Calculated properties

Compound & Space group & System & Theory & Shear modulus μ [GPa] & E [GPa] \\
\hline
ZnHf$_2$S$_4$ & Fd$\bar{3}$m, no. 227 & - & r2SCAN & 32 & 87 \\
TiVFe4Si2 & R-3m & no spin & r2SCAN & 113 & 296 \\
Ba$_2$MnTiO$_6$ & Fm$\bar{3}$m, no. 225 & - & r²SCAN+U & 119 & 291 \\
Sc2MgTiB4N2 & P2/m & - & r2SCAN & 169 & 395 \\